When Mo self-diffusion along the Σ19 (116)[1-10] symmetric tilt grain boundary in bcc Mo is calculated with RPBE (remark: the same calculation in r2SCAN missed its lab check; may depend on the cell's width), the Q ∥ [331̄] (incl. any defect formation) is 2.87 eV and the change in diffusion activation energy from bulk to boundary (direction of lowest activation energy) is -2.86 eV. We ran r2SCAN on grain boundary self-diffusion along the (112̄3)[11̄00] symmetric tilt boundary in hcp Ru (remark: this method missed its lab check) and found that its Q ∥ [11̄00] (incl. any defect formation) is 2.45 eV, its Q ∥ [112̄2̄] (incl. any defect formation) is 2.45 eV and its change in diffusion activation energy from bulk to boundary (direction of lowest activation energy) is -2.82 eV. When aluminum diffusing along a symmetric Σ3 (111)[11̄0] tilt boundary in FCC copper is calculated with PBEsol (remark: the same calculation in r2SCAN missed its lab check), the Q ∥ [11̄0] (incl. any defect formation) is 1.99 eV, the Q ∥ [112̄] (incl. any defect formation) is 1.99 eV, the change in diffusion activation energy from bulk to boundary (direction of lowest activation energy) is 0.01 eV and the activation enthalpy of s·δ·Dgb relative to volume diffusion, lowest-energy direction is 0.01 eV. When N diffusion along the Rh(111)/Ti-terminated TiN(111) coincidence interface (domain-matched at 16:13 surface unit cells, 13.9° twist, TiN carrying strains of -0.4% and -0.4%) is calculated with RPBE (remark: the same calculation in r2SCAN missed its lab check; an idealized interface), the Q ∥ [1̄01] (incl. any defect formation) is 1.87 eV, the Q ∥ [12̄1] (incl. any defect formation) is 1.87 eV, the change in diffusion activation energy from bulk to boundary (direction of lowest activation energy) is 0.73 eV and the activation enthalpy of s·δ·Dgb relative to volume diffusion, lowest-energy direction is -1.13 eV. We ran r2SCAN on diffusion of copper atoms along the Σ9 coincidence-site-lattice symmetric tilt boundary (221)[11̄0] in fcc aluminum (remark: this method missed its lab check) and found that its Q ∥ [11̄0] (incl. any defect formation) is 0.57 eV, its Q ∥ [114̄] (incl. any defect formation) is 1.28 eV, its change in diffusion activation energy from bulk to boundary (direction of lowest activation energy) is -0.81 eV and its activation enthalpy of s·δ·Dgb relative to volume diffusion, lowest-energy direction is -1.16 eV. When Ti impurity diffusion in bulk bcc-W is calculated with r2SCAN (remark: this method missed its lab check), the Arrhenius activation energy for diffusion, including any point-defect formation term is 5.57 eV. When B diffusion in bulk fcc Rh is calculated with r2SCAN (remark: this method missed its lab check), the Arrhenius activation energy for diffusion, including any point-defect formation term is 2.17 eV. When Cu self-diffusion along the coincidence interface of Cu(111) with Si-terminated 3C-SiC(111) (domain-matched at 13:9 surface unit cells, 13.9° twist, SiC carrying strains of -1.4% and -1.4%) is calculated with PBEsol (remark: the same calculation in r2SCAN missed its lab check; an idealized interface), the Q ∥ [1̄01] (incl. any defect formation) is 1.77 eV, the Q ∥ [12̄1] (incl. any defect formation) is 1.77 eV and the change in diffusion activation energy from bulk to boundary (direction of lowest activation energy) is -0.30 eV. When Ru self-diffusion along the coincidence interface of Ru(0001) with two sheets of graphene (matched at 13:16 surface cells, rotated by 13.9°, graphene strained by -1% and -1%) is calculated with RPBE+D4 (remark: the same calculation in r2SCAN missed its lab check; an idealized interface; its dispersion energy is unsure; not relaxed in its magnetic state), the Q ∥ [21̄1̄0] (incl. any defect formation) is 3.22 eV, the Q ∥ [011̄0] (incl. any defect formation) is 3.22 eV and the change in diffusion activation energy from bulk to boundary (direction of lowest activation energy) is -2.49 eV. We ran PBEsol on Ga transport along the Σ7 symmetric tilt grain boundary of fcc Au (boundary plane (321), tilt axis [1̄11]) (remark: the same calculation in r2SCAN missed its lab check) and found that its Q ∥ [1̄11] (incl. any defect formation) is 0.98 eV, its Q ∥ [14̄5] (incl. any defect formation) is 0.98 eV, its change in diffusion activation energy from bulk to boundary (direction of lowest activation energy) is 0.00 eV and its activation enthalpy of s·δ·Dgb relative to volume diffusion, lowest-energy direction is -0.57 eV. When diffusion of Re through the fcc Ir lattice is calculated with RPBE (remark: the same calculation in r2SCAN missed its lab check; not relaxed in its magnetic state), the Arrhenius activation energy for diffusion, including any point-defect formation term is 4.78 eV. When Ru self-diffusion along the coincidence interface of Ru(0001) with N-terminated wurtzite AlN(000-1) (domain-matched at 4:3 surface unit cells, 30° twist, AlN carrying strains of 0.5% and 0.5%) is calculated with RPBE (remark: the same calculation in r2SCAN missed its lab check; an idealized interface), the Q ∥ [21̄1̄0] (incl. any defect formation) is 2.70 eV, the Q ∥ [011̄0] (incl. any defect formation) is 2.70 eV and the change in diffusion activation energy from bulk to boundary (direction of lowest activation energy) is -2.21 eV.